Simulation summary

Formula & Space group & Case & Functional & a$_{iso}$(¹⁴N) [MHz] & ¹⁴N dipolar HFCC A$_{dip}$ (A∥ = A$_{iso}$ + 2A_dip) [MHz] & ¹⁴N nuclear quadrupole coupling constant [MHz] & Spin-up minus spin-down electron count in the atom's Voronoi cell [electrons] & s-projected spin magnetization within the atom's PAW sphere [electrons] & N$_p$↑ − N$_p$↓ in the atom's PAW sphere [electrons] \\
\hline
wurtzite AlN & P6$_3$mc & sulfur-vacancy pair (SN–VAl), charge 0, spin 1, about Cs symmetry, nucleus: N with 4 Al at 1.89 to 1.90 Å, 2.9 Å from the atom with the most spin, mean of 2 alike, the lower in isotropic coupling's size of 2 such & HSE06 & 1.73 & 0.91 & -0.04 & 0.030 & 0.002 & 0.022 \\